DFT results

- Ga2Te2S in Cc, no. 9: r2SCAN+rVV10 lattice vibrational free energy at 50 K 28 meV per atom, lattice vibrational free energy at 100 K 23 meV per atom, lattice vibrational free energy at 200 K -1 meV per atom, lattice vibrational free energy at 298 K -35 meV per atom, lattice vibrational free energy at 600 K -183 meV per atom, lattice vibrational free energy at 1000 K -438 meV per atom
- Dy3FeGaS7 in P63, no. 173: r²SCAN lattice vibrational free energy at 50 K 36 meV per atom, lattice vibrational free energy at 100 K 32 meV per atom, lattice vibrational free energy at 200 K 14 meV per atom, lattice vibrational free energy at 298 K -13 meV per atom, lattice vibrational free energy at 600 K -141 meV per atom, lattice vibrational free energy at 1000 K -368 meV per atom
- Ti4C3N in R-3m, no. 166: r²SCAN lattice vibrational free energy at 50 K 82 meV per atom, lattice vibrational free energy at 100 K 81 meV per atom, lattice vibrational free energy at 200 K 77 meV per atom, lattice vibrational free energy at 298 K 67 meV per atom, lattice vibrational free energy at 600 K 2 meV per atom, lattice vibrational free energy at 1000 K -137 meV per atom
- Sr5Bi2Te2S6 in P-3m1, no. 164: r2SCAN+rVV10 lattice vibrational free energy at 50 K 25 meV per atom, lattice vibrational free energy at 100 K 20 meV per atom, lattice vibrational free energy at 200 K -3 meV per atom, lattice vibrational free energy at 298 K -37 meV per atom, lattice vibrational free energy at 600 K -185 meV per atom, lattice vibrational free energy at 1000 K -441 meV per atom
- Sr6CoRu2O12 in C2/m: r2SCAN+U lattice vibrational free energy at 50 K 54 meV per atom, lattice vibrational free energy at 100 K 52 meV per atom, lattice vibrational free energy at 200 K 40 meV per atom, lattice vibrational free energy at 298 K 20 meV per atom, lattice vibrational free energy at 600 K -82 meV per atom, lattice vibrational free energy at 1000 K -273 meV per atom
- CuZnRhO4 in Imma, no. 74: r²SCAN lattice vibrational free energy at 50 K 67 meV per atom, lattice vibrational free energy at 100 K 66 meV per atom, lattice vibrational free energy at 200 K 58 meV per atom, lattice vibrational free energy at 298 K 43 meV per atom, lattice vibrational free energy at 600 K -38 meV per atom, lattice vibrational free energy at 1000 K -202 meV per atom
- Sn5Se7 in C2/m, no. 12: r2SCAN+rVV10 lattice vibrational free energy at 50 K 19 meV per atom, lattice vibrational free energy at 100 K 12 meV per atom, lattice vibrational free energy at 200 K -16 meV per atom, lattice vibrational free energy at 298 K -56 meV per atom, lattice vibrational free energy at 600 K -223 meV per atom, lattice vibrational free energy at 1000 K -505 meV per atom
- Ba2SrO3 in P-3m1: r²SCAN lattice vibrational free energy at 50 K 33 meV per atom, lattice vibrational free energy at 100 K 29 meV per atom, lattice vibrational free energy at 200 K 10 meV per atom, lattice vibrational free energy at 298 K -20 meV per atom, lattice vibrational free energy at 600 K -153 meV per atom, lattice vibrational free energy at 1000 K -389 meV per atom
- Na2Al2TeS3 in C2, no. 5: r2SCAN+rVV10 lattice vibrational free energy at 50 K 40 meV per atom, lattice vibrational free energy at 100 K 36 meV per atom, lattice vibrational free energy at 200 K 18 meV per atom, lattice vibrational free energy at 298 K -10 meV per atom, lattice vibrational free energy at 600 K -135 meV per atom, lattice vibrational free energy at 1000 K -360 meV per atom
- matlockite-type BiOI: r2SCAN+rVV10 lattice vibrational free energy at 50 K 31 meV per atom, lattice vibrational free energy at 100 K 25 meV per atom, lattice vibrational free energy at 200 K 1 meV per atom, lattice vibrational free energy at 298 K -34 meV per atom, lattice vibrational free energy at 600 K -182 meV per atom, lattice vibrational free energy at 1000 K -437 meV per atom
- Ca2TiO4 in Fddd, no. 70: r²SCAN lattice vibrational free energy at 50 K 64 meV per atom, lattice vibrational free energy at 100 K 63 meV per atom, lattice vibrational free energy at 200 K 54 meV per atom, lattice vibrational free energy at 298 K 37 meV per atom, lattice vibrational free energy at 600 K -51 meV per atom, lattice vibrational free energy at 1000 K -224 meV per atom
- ZnIn2Te2Se2 in C2, no. 5: r2SCAN+rVV10 lattice vibrational free energy at 50 K 22 meV per atom, lattice vibrational free energy at 100 K 15 meV per atom, lattice vibrational free energy at 200 K -12 meV per atom, lattice vibrational free energy at 298 K -50 meV per atom, lattice vibrational free energy at 600 K -211 meV per atom, lattice vibrational free energy at 1000 K -485 meV per atom
- NdMgSi2 in I41/amd, no. 141: r²SCAN lattice vibrational free energy at 50 K 40 meV per atom, lattice vibrational free energy at 100 K 38 meV per atom, lattice vibrational free energy at 200 K 23 meV per atom, lattice vibrational free energy at 298 K -2 meV per atom, lattice vibrational free energy at 600 K -118 meV per atom, lattice vibrational free energy at 1000 K -332 meV per atom
- NH4F·NH3 in Pca21, no. 29: r2SCAN+rVV10 lattice vibrational free energy at 50 K 247 meV per atom, lattice vibrational free energy at 100 K 246 meV per atom, lattice vibrational free energy at 200 K 240 meV per atom, lattice vibrational free energy at 298 K 231 meV per atom, lattice vibrational free energy at 600 K 182 meV per atom, lattice vibrational free energy at 1000 K 83 meV per atom
- AgBSe2 in I-42d, no. 122: r²SCAN lattice vibrational free energy at 50 K 42 meV per atom, lattice vibrational free energy at 100 K 37 meV per atom, lattice vibrational free energy at 200 K 17 meV per atom, lattice vibrational free energy at 298 K -12 meV per atom, lattice vibrational free energy at 600 K -142 meV per atom, lattice vibrational free energy at 1000 K -373 meV per atom
- Tl2CN2 in P-1, no. 2: r2SCAN+rVV10 lattice vibrational free energy at 50 K 71 meV per atom, lattice vibrational free energy at 100 K 64 meV per atom, lattice vibrational free energy at 200 K 41 meV per atom, lattice vibrational free energy at 298 K 9 meV per atom, lattice vibrational free energy at 600 K -124 meV per atom, lattice vibrational free energy at 1000 K -354 meV per atom
- NaCrSe2 in R-3m: r²SCAN lattice vibrational free energy at 50 K 30 meV per atom, lattice vibrational free energy at 100 K 27 meV per atom, lattice vibrational free energy at 200 K 9 meV per atom, lattice vibrational free energy at 298 K -20 meV per atom, lattice vibrational free energy at 600 K -152 meV per atom, lattice vibrational free energy at 1000 K -387 meV per atom
- CsBiO2 in C2/c, no. 15: r²SCAN lattice vibrational free energy at 50 K 38 meV per atom, lattice vibrational free energy at 100 K 32 meV per atom, lattice vibrational free energy at 200 K 9 meV per atom, lattice vibrational free energy at 298 K -24 meV per atom, lattice vibrational free energy at 600 K -165 meV per atom, lattice vibrational free energy at 1000 K -411 meV per atom
- CuSn(NH3)2(OH)6 in P-1, no. 2: r2SCAN+rVV10 lattice vibrational free energy at 50 K 207 meV per atom, lattice vibrational free energy at 100 K 206 meV per atom, lattice vibrational free energy at 200 K 201 meV per atom, lattice vibrational free energy at 298 K 191 meV per atom, lattice vibrational free energy at 600 K 137 meV per atom, lattice vibrational free energy at 1000 K 27 meV per atom
- V8N in P42/mnm, no. 136: r²SCAN lattice vibrational free energy at 50 K 51 meV per atom, lattice vibrational free energy at 100 K 49 meV per atom, lattice vibrational free energy at 200 K 39 meV per atom, lattice vibrational free energy at 298 K 20 meV per atom, lattice vibrational free energy at 600 K -79 meV per atom, lattice vibrational free energy at 1000 K -267 meV per atom
- chalcopyrite LiInSe2: r2SCAN+rVV10 lattice vibrational free energy at 50 K 33 meV per atom, lattice vibrational free energy at 100 K 28 meV per atom, lattice vibrational free energy at 200 K 7 meV per atom, lattice vibrational free energy at 298 K -25 meV per atom, lattice vibrational free energy at 600 K -163 meV per atom, lattice vibrational free energy at 1000 K -406 meV per atom
- SrBi2O6 in P63/mcm, no. 193: r²SCAN lattice vibrational free energy at 50 K 58 meV per atom, lattice vibrational free energy at 100 K 55 meV per atom, lattice vibrational free energy at 200 K 43 meV per atom, lattice vibrational free energy at 298 K 23 meV per atom, lattice vibrational free energy at 600 K -78 meV per atom, lattice vibrational free energy at 1000 K -266 meV per atom
- BaDyCuTe3 in Cmcm: r2SCAN+rVV10 lattice vibrational free energy at 50 K 17 meV per atom, lattice vibrational free energy at 100 K 9 meV per atom, lattice vibrational free energy at 200 K -22 meV per atom, lattice vibrational free energy at 298 K -64 meV per atom, lattice vibrational free energy at 600 K -238 meV per atom, lattice vibrational free energy at 1000 K -530 meV per atom
- theta-Al2O3 in C2/m, no. 12: r²SCAN lattice vibrational free energy at 50 K 93 meV per atom, lattice vibrational free energy at 100 K 93 meV per atom, lattice vibrational free energy at 200 K 89 meV per atom, lattice vibrational free energy at 298 K 80 meV per atom, lattice vibrational free energy at 600 K 23 meV per atom, lattice vibrational free energy at 1000 K -105 meV per atom